compound  space group  case  method  remark  energy of formation [eV/atom]
ordered In2Se0.5S0.5  C2/m  -  MS-B86bl  doubtful: it includes the strain energy of another functional's geometry  -0.23
holmium dodecaboride  Fm-3m  -  mBEEF  doubtful: it includes the strain energy of another functional's geometry  -0.24
Al2Ga2Co3  R-3m  -  BEEF-vdW  doubtful: it includes the strain energy of another functional's geometry  -0.35
Pt3CuAu2La2  Cm  -  DFT-r2SCAN  -  -0.78
Ti3Se2  I4/mmm  -  DFT (LDA)  doubtful: it includes the strain energy of another functional's geometry  -0.98
WTa  R3  -  DFT-HSE06  doubtful: it includes the strain energy of another functional's geometry  0.06
Hg3Pd6Mg3La2Sr  F222  -  SevenNet-0 (machine-learned potential)  -  -0.63
ZrS2Br2  P-1  two-dimensional structure, 1-layer-thick film  rVV10  -  -1.35
Co4PtNi15  P4/mmm  -  DFT-HSE06  doubtful: it includes the strain energy of another functional's geometry  -0.11
CrCo5Ga4  P4/mmm  -  DFT-r2SCAN  -  -0.14
In5Lu3  Cmmm  -  optB88-vdW  doubtful: it includes the strain energy of another functional's geometry  -0.34
Cu4Y3Si2  C2/m  -  DFT-r2SCAN  -  -0.56
NiOsAl4B4  P4/m  -  DFT-r2SCAN  -  -0.23
Al5CuIr4  P4/mmm  -  DFT-HSE06  doubtful: it includes the strain energy of another functional's geometry  -0.98
ordered In0.4Ga0.4Al0.2As  I-4m2  -  DFT (LDA)  doubtful: it includes the strain energy of another functional's geometry  -0.31
W5V2  C2/m  -  MACE-MPA-0 (machine-learned potential)  -  -0.09